DFT results

Formula & Symmetry & Functional & Remark & Energy relative to the composition-weighted average of Ni$_{3}$Co and Pt$_{3}$Co in their Pm$\bar{3}$m forms [meV/atom] \\
\hline
NiPt$_{2}$Co & No. 123 & LDA (VWN) & doubtful: it includes the strain energy of another functional's geometry & -33.35 \\